{"formula": "Pt3Se5Te", "sg": "Cm", "case": "neutral tellurium antisite on the selenium site (site 3 of 5), 27-atom cell, μi = μi(pure element)", "xc": "PBE+D3(BJ)", "E_f [eV]": 0.19}
{"formula": "ordered LiCuSe0.5Te0.5", "sg": "P4mm", "case": "neutral tellurium antisite on the selenium site, 24-atom cell, μi = μi(pure element)", "xc": "AM05", "remark": "doubtful: it includes the strain energy of another functional's geometry", "E_f [eV]": 0.37}
{"formula": "SnSiGeO6", "sg": "P1", "xc": "r²SCAN", "me* [m_0]": 0.48}
{"formula": "LiSbTe2", "sg": "P-421m", "xc": "SevenNet-0 (machine-learned potential)", "remark": "doubtful: it relaxed to a cell whose proportions differ from the given one's by over 8%; without LO-TO splitting", "maximum zone-center phonon frequency (no LO-TO splitting) [cm^-1]": 278}
{"formula": "wurtzite MgTe", "case": "neutral magnesium monovacancy, supercell of 36 atoms", "xc": "GGA-PBEsol", "net μ_spin per cell [μB]": 2, "highest spin magnetic moment among all atomic sites [μB]": 0.198}
{"formula": "C2NbTi", "sg": "R-3m", "case": "(11-20) surface, film thickness 6.2 Å", "xc": "r²SCAN", "N(E) within ~0.2 eV of EF [states/eV per atom]": 0.520}
{"formula": "4H-SnS2", "sg": "P63mc", "case": "sheet, 2 layers", "measured": "SnS2 (P-3m1): ionisation energy 6.44 eV (single crystal, 300 K, slight surface contamination, possible band bending, XPS)", "xc": "revPBE+D3(BJ)", "remark": "doubtful", "ionization energy [eV]": 6.77}
{"formula": "In2Ga4P3Sb3", "sg": "Pmm2", "case": "Cd substituting for In, 1 in 4", "xc": "PBE+D3", "remark": "doubtful: it includes the strain energy of another functional's geometry", "substitution energy [eV]": 0.05}
{"formula": "Sb3ScSe4Te2", "sg": "Cm", "case": "neutral antimony self-interstitial, 30-atom cell, μi = μi(pure element)", "xc": "optB88-vdW", "remark": "doubtful: it includes the strain energy of another functional's geometry", "E_f [eV]": 3.44}
{"formula": "huebnerite MnO4W", "case": "(001) surface, film thickness 5.0 Å", "xc": "GGA-PBEsol", "ionization energy [eV]": 5.81}
{"formula": "rhombohedral Bi", "sg": "R-3m", "case": "(11-20) surface, film thickness 13.7 Å", "xc": "GGA-PBE", "N(E) within ~0.2 eV of EF [states/eV per atom]": 0.284}
{"formula": "Ta3VO10", "sg": "Pm", "case": "N substituting for O (site 2 of 10), 10% N", "xc": "r²SCAN", "remark": "doubtful", "highest spin magnetic moment among all atomic sites [μB]": 0.627}
{"formula": "ordered Ge0.5Si0.5O2", "sg": "Cmmm", "case": "(010) surface, film thickness 9.2 Å", "xc": "LDA", "ionization energy [eV]": 7.83}
{"formula": "Li2MgMn3O8", "sg": "R-3m", "case": "neutral magnesium antisite on the manganese site, 56-atom cell, μi = μi(pure element)", "xc": "r²SCAN", "remark": "doubtful: it includes the strain energy of another functional's geometry", "E_f [eV]": 2.42}
{"formula": "BaSrTi2O6", "sg": "Fm-3m", "xc": "rev-vdW-DF2", "average volume per atom [A^3/atom]": 12.6}
{"formula": "Cd6SSe2Te3", "sg": "Cm", "xc": "GGA-PBE", "average distance between Cd and its 4 nearest neighbours [Å]": 2.761}